DFT results

formula; symmetry; theory; volume [Å^3/atom]
KGdBr4; P2/m; r²SCAN+rVV10; 35.9